Computed values

formula	symmetry	functional	G [GPa]	Young's modulus E [GPa]
rhombohedral Zr2B	No. 166	r²SCAN	65	165
orthorhombic Mo13Cr3	No. 38	r²SCAN	120	307
tetragonal Mn3Al5	No. 123	r²SCAN	61	155
rhombohedral Sc4SeS2	No. 166	r2SCAN+rVV10	48	122
rhombohedral MgZnO2	No. 166	r2SCAN+rVV10	96	244
LiHoGe	P-62m	r²SCAN	53	126
Tl3UF7	Cm	r2SCAN+rVV10	9	25
orthorhombic Cu6PbSn	No. 25	r²SCAN	37	100
orthorhombic LaMg5Zn2	No. 71	r²SCAN	26	67
trigonal K2Ge2Si2O7	No. 164	r²SCAN	39	98
hexagonal TmFe3Si2	No. 191	r²SCAN	96	236
monoclinic BaMg2Ga2N4	No. 8	r2SCAN+rVV10	83	206
orthorhombic Ag2SnTe2Se	No. 36	r2SCAN+rVV10	12	32
orthorhombic monocalcium ferrite	No. 62	r2SCAN+U+rVV10	99	251
monoclinic BaP3	No. 14	r2SCAN+rVV10	27	67
Ni3Mo2O8(SeO3)	P-1	r2SCAN+U	57	147